First-principles data

Q: What does MACE-MPA-0 (machine-learned potential) give for TaMo4CN4 [P3m1]?
A: The Hill shear modulus is 155.1 GPa, the Young's modulus (Voigt–Reuss–Hill average) is 412.1 GPa, the elastic stiffness constant C11 is 599.5 GPa, the elastic stiffness constant C12 is 273.9 GPa, the elastic stiffness constant C13 is 274.3 GPa and the elastic stiffness constant C33 is 775.2 GPa.

Q: What does HSE06 give for a Fe substitutional on Co (FeCo) in CoPS [Pca2_1] (1 in 8)?
A: The calculated widest band gap in the vicinity of the Fermi level is 1.538 eV, the calculated energy of the lowest unoccupied state relative to the highest occupied state is 1.538 eV, the total magnetic moment per cell is 1 Bohr magnetons and the largest local magnetic moment (spin contribution) is 1.293 Bohr magnetons.
In the lab, undoped CoPS (pyrite-type derivative, tetragonal) shows a band gap of 0.4 eV (298 K).

Q: What does r²SCAN give for a neutral Sn vacancy in FeCoSn4 [I422] (24-atom cell, from the pure elements)?
A: The formation energy E_f is 0.7 eV.

Task: estimate the PBEsol+DMFT result for TiWGe4 [F222].
Answer: largest persistent d-electron local moment in the paramagnet 0.082 Bohr magnetons, maximum short-time (τ = 0) d-shell moment 1.634 Bohr magnetons and quasiparticle mass enhancement 1.065

Q: What does r2SCAN+rVV10 give for a Zn substitutional on Ni (ZnNi) in Ti3Ni [Pm-3n] (1 in 8)?
A: The N(E) within ~0.4 eV of EF is 1.187 states/eV per atom.

Q: What does N12 give for the neutral O interstitial (O_i) in Hf2IrAl8 [P4/mmm] (33-atom cell, from the pure elements) (remark: doubtful: it includes the strain energy of another functional's geometry)?
A: The formation energy E_f is -3.0 eV.

Task: estimate the r2SCAN+D3(BJ)-ATM result for Mo2AsS2 [P-1].
Answer: N(E) within ~0.4 eV of EF 0.347 states/eV per atom

Q: What does HSEsol give for the (110) surface of CsZnI3 [C2/m] (8.2 Å film)?
A: The CBM depth below vacuum is 2.3 eV.